{"formula": "InGaAl4P2As4", "sg": "Cm", "case": "+3% biaxial strain in the (100) plane, other dimensions held", "xc": "AM05", "calculated electronic band gap [eV]": 1.14}